Formula  Space group  Case  Method  Remark  Result  measured
Li2MgCdSb2  P-4m2  on the lattice of Li2MgCdBi2  r2SCAN  -  mean electron mass 0.11 electron masses  -
AgGaO$_{8}$Se$_{2}$  C2/m, No. 12  -  MACE-MPA-0 (machine-learned potential)  -  volume 15.1 Å³ per atom  -
Nb$_{2}$PtV$_{2}$  Pm, No. 6  55% unlike-species pairs, Pm ordering  r2SCAN  -  energy of formation -0.20 eV per atom  -
antiperovskite InNTi$_{3}$  -  under biaxial strain of -1% in the (001) plane  r2SCAN  -  energy relative to the unstrained cell -2.357 meV/atom; mean in-plane stress, positive in tension 0.536 GPa  -
digallium pentatelluride  Cmc2$_{1}$, No. 36  under uniaxial strain of +1.6% in the [100] direction  HSE06+D3  -  lattice constant a 4.215 Å; lattice constant b 16.07 Å; lattice constant c 13.60 Å; density 5.603 g/cm³; mean distance to the nearest neighbour 2.664 Å; shortest distance from Ga to its first shell of neighbours 2.568 Å  unstrained Ga2Te5 (tetragonal, I4/m): density = 5.85 g/cm³
TlYbBr3  Pm-3m  -  PBEsol  doubtful  hole mass (harmonic mean over directions) 1.362 m_e  -
TaV$_{7}$  I4/mmm, No. 139  under an applied pressure of 8 GPa  HSE06  -  volume 13.2 Å³ per atom  -
CoFeNi$_{5}$Pd$_{4}$  Cm, No. 8  under biaxial strain of -3% in the (001) plane  EAM (force field)  -  energy relative to the unstrained cell 15.31 meV/atom; mean in-plane stress, positive in tension -6.658 GPa  -
B$_{2}$NSb  -  nanosheet  LAK  -  calculated smallest direct gap 0.351 eV  -
Hf2CrPt  P4/mmm  -  vdW-DF-C09  -  density of states within about 0.2 eV of the Fermi level 0.763 states/eV per atom; mean Fermi velocity 3.699 10⁵ m/s; spin polarisation near the Fermi level -24.58 %; largest spin moment on one atom 0.538 μB  -
BaFeO$_{6}$ScSr  F-43m, No. 216  -  HSE06  not the ground state; doubtful  mean electron mass 0.62 electron masses  -
Heusler InNi$_{2}$U  -  -  r2SCAN+rVV10  -  density of states within about 0.2 eV of the Fermi level 1.379 states/eV per atom; mean Fermi velocity 1.985 10⁵ m/s  -
S$_{2}$Se$_{4}$Ta$_{2}$Zr  P3m1, No. 156  -  r2SCAN+rVV10  -  density of states within about 0.2 eV of the Fermi level 0.645 states/eV per atom  -
Pt$_{5}$Ta$_{4}$  I4/mmm, No. 139  -  PET-OMat-S (machine-learned potential)  -  energy of formation -0.54 eV per atom  -
Ag$_{3}$Pt$_{5}$  Amm2, No. 38  -  HSE06  -  calculated band gap 0.00 eV  -
Si2N2O  Cmc21  +3.6% shear strain between [100] and [001]  WC  -  calculated band gap 5.00 eV  -
Pb$_{3}$Pt$_{2}$Se$_{3}$Te$_{2}$  R-3m, No. 166  -  PET-OMat-S (machine-learned potential)  -  lowest optical phonon at the zone centre (negative if imaginary) 30.76 cm⁻¹  -
Al$_{2}$B$_{6}$Zn  P6/mmm, No. 191  42% unlike-species pairs, P6/mmm ordering  SevenNet-0 (machine-learned potential)  -  energy of formation 0.06 eV per atom  -
B2 cobalt monosilicide  -  under biaxial strain of -4.5% in the (001) plane, other dimensions fixed  r2SCAN-L  -  density of states within about 0.2 eV of the Fermi level 0.494 states/eV per atom; mean Fermi velocity 3.543 10⁵ m/s; spin polarisation near the Fermi level -42.46 %; largest spin moment on one atom 0.576 μB; energy relative to the unstrained cell 63.55 meV/atom; mean in-plane stress, positive in tension -22.96 GPa  -
C6H2F4O2  P21/c  at 1 GPa  r2SCAN+rVV10  -  mean electron mass 0.59 electron masses  -
B$_{6}$Bi  R-3m, No. 166  -  PBEsol  doubtful  static permittivity 11.5  -
CoCu$_{3}$Pt$_{2}$  Pmmm, No. 47  under biaxial strain of +1.5% in the (001) plane  PBEsol  -  mean in-plane stress, positive in tension 5.052 GPa  -
BInZr$_{2}$  R-3m, No. 166  -  r2SCAN  -  energy of formation -0.54 eV per atom  -
Cr$_{2}$Ti  Fd-3m, No. 227  under uniaxial strain of +1.2% in the [111] direction  PBEsol  -  energy relative to the unstrained cell 1.245 meV/atom; uniaxial stress, positive in tension 2.700 GPa  -